Simulation summary

Compound & Symmetry & System & Functional & Remark & Result \\
\hline
trigonal O$_{2}$Si & P3$_{1}$21 & α-quartz structure, uniaxial tension along [2-1-10], all other stress components relaxed & r2SCAN & - & small-strain Young's modulus 75 GPa \\
Ta(CH$_{3}$)$_{3}$Cl$_{2}$* + Al* → Ta(CH$_{3}$)$_{3}$Cl* + AlCl* on Al-terminated Al$_{3}$Ta(110) & - & - & optB88-vdW//rev-vdW-DF2 & this method puts whole depositions too far uphill; an adsorbed state has a lower form, perhaps behind a barrier & reaction energy for separately adsorbed reactants and products -1.38 eV \\